Compound  Space group  System  Method  Remark  Result
MoCrSb4  P2/m  -  LDA  -  DOS near EF (about ±0.4 eV) 0.870 states/eV per atom; maximum local spin moment 2.379 μ_B
YLuSi₂O₇  #15  -  vdW-DF-cx  doubtful: it includes the strain energy of another functional's geometry  energy per atom referenced to the C2 atomic arrangement 1.926 meV/atom
Nb₂MoRu₃Si₃  #38  -  PET-OMAD-S (machine-learned potential)  -  Hill shear modulus 108.0 GPa; VRH-averaged elastic modulus E 281.3 GPa; Poisson's ratio νH in the Hill approximation 0.302; longitudinal wave velocity of the polycrystalline aggregate 6.622 km/s; transverse sound velocity vt of the polycrystalline aggregate 3.527 km/s; Debye temperature (elastic) 484.2 K
Mo4SSe7  P3m1  -1.5% biaxial strain in the (0001) plane  GLLB-SC  -  electron band mass 0.54 m_0
HfSnS4  -  sheet  PBE  -  avg. NN distance rNN 2.562 angstrom; geometric thickness (center to center of the outermost atoms) 2.927 angstrom; unit-cell edge length a 3.659 angstrom; unit-cell edge length b 6.432 angstrom; mean Hf-site bond distance (CN = 6) 2.568 angstrom
LuPrSn₆  #123  (001) in-plane biaxial strain of -0.8%  PBE  -  net spin moment 0.3 μ_B/atom
Li₂ZnO₂  #14  -  MACE-MPA-0 (machine-learned potential)  -  atomic volume 11 Å3/atom
Zr₅CoAl₃  #193  -  PBE  -  unit-cell edge length a 8.513 angstrom; unit-cell parameter c 5.617 angstrom
ordered Ga₀.₅Al₀.₅As₀.₅Sb₀.₅  #160  -  PET-MAD-S 1.6 (machine-learned potential)  -  softest optical mode frequency at q = 0 (negative if unstable) 60.27 cm⁻¹
2H-niobium disulfide  -  -  PBE+D3(BJ)  -  atomic volume 19 Å3/atom
GeSc₂S₂Te₂  -  2D sheet  PBE  doubtful  work function 5.2 eV
LiInPCl  #160  pressurized to 8 GPa  PBE+D3(BJ)  -  atomic volume 18 Å3/atom